First-principles data

According to GLLB-SC, CaPbHfTiO₆ (Pm) (under 6 GPa pressure) (remark: doubtful) has a harmonic mean of the directional hole effective masses of 0.976 m_0.

At the PBEsol+D3 level, H₄NF (P6₃mc) (remark: doubtful) shows a harmonic mean of the directional hole effective masses of 5.658 m_0.

At the PBE+D3 level, Ga5AlN6 (Cm) shows a harmonic mean of the directional hole effective masses of 0.447 m_0.

According to PBE+D3(BJ), Sn2SSe3 (P-3m1) (at 1 GPa) has a harmonic mean of the directional hole effective masses of 0.522 m_0.